First-principles data

C10H4N2S2 (P-1, No. 2), at 4 GPa / HSE06+D3(BJ) / electron effective mass 1.60 m0
NbNi2Zn3 (P4/mmm, No. 123) / r2SCAN / near-Fermi-level density of states (DOS, window half-width ≈ 0.2 eV) 0.490 states/eV per atom
KRbTeZn (F-43m, No. 216) / r2SCAN (remark: without LO-TO splitting) / maximum zone-center phonon frequency (no LO-TO splitting) 100 cm⁻¹
CdMgO4Zn2 (Cmmm, No. 65) / vdW-DF-cx (remark: doubtful: it includes the strain energy of another functional's geometry) / formation enthalpy -1.8 eV/atom
Ge2Se7Sn6Te (I4/mmm, No. 139) / r2SCAN / cell parameter a 5.969 Å / c-axis lattice parameter 23.93 Å / ρ 5.990 g cm⁻³ / mean nearest-neighbor separation 2.931 Å
AsCsNa2O4 (I-42m, No. 121) / PBEsol (remark: without LO-TO splitting) / maximum zone-center phonon frequency (no LO-TO splitting) 768 cm⁻¹
Al2MgSiZn (I4mm, No. 107), uniaxial strain ∥ [110]: +2% / r2SCAN / near-Fermi-level density of states (DOS, window half-width ≈ 0.2 eV) 0.298 states/eV per atom / strain-induced change in total energy 1.349 meV per atom / uniaxial stress (tension positive) 1.384 GPa
Mg2O5Y2 (P6_3/mmc, No. 194), at the lattice parameters of Mg2Sc2O5 / SCAN / calculated smallest valence-to-conduction band gap at the same k-point 3.725 eV